Simulation summary

crystal	case	method	remark	isotropic ⁶⁹Ga hyperfine coupling [MHz]	principal ⁶⁹Ga hyperfine value (smallest in size) [MHz]	principal ⁶⁹Ga hyperfine value (middle in size) [MHz]	principal ⁶⁹Ga hyperfine value (largest in size) [MHz]
non-crystalline Ga-Zn oxide of metal composition Ga:Zn = 5:1	Ga atom (neighbours O at 1.83, 1.87, 1.90 and 1.91 Å; nearest metal Ga at 2.91 Å; 1.85 Å from the defect) at an O vacancy (charge +1; the missing O was bonded to 3 Ga; nearest metals Ga at 1.7 Å, Ga at 1.9 Å, Ga at 2.1 Å, Ga at 2.8 Å and Zn at 3.1 Å)	LAK on r2SCAN geometries	not checked against measurements; a learned potential made the glass; the isotropic part lacks core polarization; this form is never the stable one in HSE06	191	168	171	233
non-crystalline In–Ga–Zn oxide with [In]:[Ga]:[Zn] = 1:3:6	Ga atom (neighbours O at 1.79, 1.84, 1.88 and 1.90 Å; nearest metal Zn at 2.75 Å; 6.15 Å from the defect) at an O vacancy holding one H (charge 0; as H on metal; the missing O was bonded to 1 Ga and 3 Zn; nearest metals Ga at 1.8 Å, Zn at 1.9 Å, Zn at 2.2 Å, Zn at 2.7 Å and Zn at 3.3 Å)	LAK on r2SCAN geometries	not checked against measurements; a learned potential made the glass; the isotropic part lacks core polarization; this form is never the stable one in HSE06	52.4	49.1	49.8	58.3
InGaZnO4 (amorphous, quench rate = 3 K/ps)	Ga atom (neighbours O at 1.82, 1.84 and 1.88 Å; nearest metal Ga at 2.58 Å; 1.98 Å from the defect) with the most spin in its sphere at an O vacancy (charge +1; the missing O was bonded to 3 Ga; nearest metals Ga at 1.8 Å, Ga at 2.0 Å, Ga at 2.4 Å, Ga at 2.8 Å and Zn at 3.4 Å)	LAK on r2SCAN geometries	not checked against measurements; a learned potential made the glass; the isotropic part lacks core polarization; this form is never the stable one in HSE06	1551	1466	1470	1718
non-crystalline In–Ga–Zn oxide with [In]:[Ga]:[Zn] = 2:1:2	Ga atom (neighbours O at 1.80, 1.83 and 1.84 Å; nearest metal Zn at 3.08 Å; 1.89 Å from the defect) at an O vacancy (charge +1; the missing O was bonded to 2 Ga and 1 Zn; nearest metals Ga at 1.6 Å, Ga at 1.9 Å, Zn at 2.1 Å, Zn at 3.0 Å and In at 3.2 Å)	LAK on r2SCAN geometries	not checked against measurements; a learned potential made the glass; the isotropic part lacks core polarization; this form is never the stable one in HSE06	287	252	255	353
amorphous Ga2O3	Ga atom (neighbours O at 1.78, 1.86, 1.87 and 1.89 Å; nearest metal Ga at 3.14 Å; 6.7 Å from the defect) at an O vacancy holding one H (charge 0; as H on metal; the missing O was bonded to 3 Ga; nearest metals Ga at 1.7 Å, Ga at 1.8 Å, Ga at 2.4 Å, Ga at 3.0 Å and Ga at 3.2 Å)	r2SCAN	not checked against measurements; a learned potential made the glass; this method's Ga and In couplings were 30 to 70% too small in two measured radicals; the isotropic part lacks core polarization; this form is never the stable one in HSE06	34.9	31.3	31.9	41.7
non-crystalline In-Ga oxide of metal composition In:Ga = 1:5	Ga atom (neighbours O at 1.84, 1.86, 1.87 and 1.89 Å; nearest metal Ga at 3.08 Å; 4.4 Å from the defect) at an O vacancy (charge +1; the missing O was bonded to 1 In and 2 Ga; nearest metals Ga at 1.6 Å, Ga at 1.7 Å, In at 2.6 Å, Ga at 3.3 Å and In at 3.7 Å)	r2SCAN	not checked against measurements; a learned potential made the glass; this method's Ga and In couplings were 30 to 70% too small in two measured radicals; the isotropic part lacks core polarization; this form is never the stable one in HSE06	90.3	86.6	87.2	97.1
non-crystalline Ga-Zn oxide of metal composition Ga:Zn = 1:2	Ga atom (neighbours O at 1.85, 1.87 and 1.95 Å; nearest metal Zn at 2.81 Å; 1.97 Å from the defect) with the most spin in its sphere at an O vacancy holding one H (charge 0; as H on metal; the missing O was bonded to 2 Ga and 1 Zn; nearest metals Zn at 1.9 Å, Ga at 2.0 Å, Ga at 2.0 Å, Zn at 2.5 Å and Ga at 3.3 Å)	LAK on r2SCAN geometries	not checked against measurements; a learned potential made the glass; it may ionize in a larger cell; the isotropic part lacks core polarization; this form is never the stable one in HSE06	2455	2377	2382	2605
non-crystalline In–Ga–Zn oxide with [In]:[Ga]:[Zn] = 1:3:2	Ga atom (neighbours O at 1.84, 1.84 and 1.87 Å; nearest metal Zn at 2.79 Å; 1.93 Å from the defect) with the most spin in its sphere at an O vacancy holding one H (charge 0; as H on metal; the missing O was bonded to 2 Ga and 1 Zn; nearest metals Zn at 1.4 Å, Ga at 1.9 Å, Ga at 2.3 Å, Zn at 3.1 Å and Zn at 3.7 Å)	LAK on r2SCAN geometries	not checked against measurements; a learned potential made the glass; the isotropic part lacks core polarization; this form is never the stable one in HSE06	1393	1318	1320	1540
non-crystalline In–Ga–Zn oxide with [In]:[Ga]:[Zn] = 1:1:4	Ga atom (neighbours O at 1.79, 1.87, 1.87 and 1.90 Å; nearest metal Ga at 3.03 Å; 4.38 Å from the defect) at an O vacancy (charge +1; the missing O was bonded to 1 In, 1 Ga and 2 Zn; nearest metals Ga at 1.8 Å, Zn at 2.2 Å, In at 2.5 Å, Zn at 2.6 Å and Zn at 3.2 Å)	r2SCAN	not checked against measurements; a learned potential made the glass; this method's Ga and In couplings were 30 to 70% too small in two measured radicals; the isotropic part lacks core polarization; this form is never the stable one in HSE06	114	109	109	124
non-crystalline In–Ga–Zn oxide with [In]:[Ga]:[Zn] = 1:4:1	Ga atom (neighbours O at 1.89, 1.90 and 1.90 Å; H at 1.88 Å; nearest metal Zn at 3.00 Å; 1.66 Å from the defect) with the most spin in its sphere at an O vacancy holding one H (charge 0; as H on metal; the missing O was bonded to 2 Ga and 1 Zn; nearest metals Ga at 1.7 Å, Ga at 2.0 Å, Zn at 2.2 Å, Ga at 3.3 Å and Ga at 3.3 Å)	LAK on r2SCAN geometries	not checked against measurements; a learned potential made the glass; it may ionize in a larger cell; the isotropic part lacks core polarization; this form is never the stable one in HSE06	2607	2553	2561	2706
non-crystalline Ga-Zn oxide of metal composition Ga:Zn = 2:1	Ga atom (neighbours O at 1.84, 1.85, 1.88 and 1.94 Å; nearest metal Ga at 2.75 Å; 2.06 Å from the defect) at an O vacancy (charge +1; the missing O was bonded to 3 Ga; nearest metals Ga at 1.9 Å, Ga at 2.1 Å, Ga at 2.4 Å, Ga at 2.8 Å and Zn at 3.1 Å)	LAK on r2SCAN geometries	not checked against measurements; a learned potential made the glass; the isotropic part lacks core polarization; this form is never the stable one in HSE06	115	99.0	101	143
non-crystalline In–Ga–Zn oxide with [In]:[Ga]:[Zn] = 2:1:1	Ga atom (neighbours O at 1.83, 1.87, 1.87 and 1.92 Å; nearest metal In at 2.94 Å; 2.84 Å from the defect) at an O vacancy holding two H (charge +1; as two H on metals; the missing O was bonded to 1 In, 1 Ga and 1 Zn; nearest metals Zn at 1.7 Å, Ga at 2.0 Å, In at 2.3 Å, Ga at 2.8 Å and Zn at 3.6 Å)	HSE06 on r2SCAN geometries	a learned potential made the glass; the structure isn't a minimum in HSE06; this method's Ga and In couplings were 30 to 70% too small in two measured radicals; the isotropic part lacks core polarization; this form is never the stable one in HSE06	-25.9	-25.4	-26.0	-26.3